Task: estimate the PBEsol result for Au5Ge [#12].
Answer: atomic volume 17.2 Å³/atom

Q: What does HISS give for In2AuLaSi [#44]?
A: The atomic volume is 22.9 Å³/atom.

Q: What does HISS+SOC give for Sr4HfPbO8 [P2/m]?
A: The atomic volume is 15.0 Å³/atom.

Task: estimate the r²SCAN+D4 result for Al3GaSb3As [#25].
Answer: atomic volume 27.3 Å³/atom

Q: What does PBEsol give for In2CdSiO6 [#148]?
A: The atomic volume is 11.4 Å³/atom.

Task: estimate the SevenNet-l3i5 (machine-learned potential) result for RhMnHf2 [#123] (+1.6% uniaxial strain along [110]).
Answer: atomic volume 17.0 Å³/atom

Q: What does CAM-B3LYP give for LaSb2O4Br [#123]?
A: The atomic volume is 17.7 Å³/atom.

Q: What does rVV10 give for Ge3Te4 [#166]?
A: The atomic volume is 29.2 Å³/atom.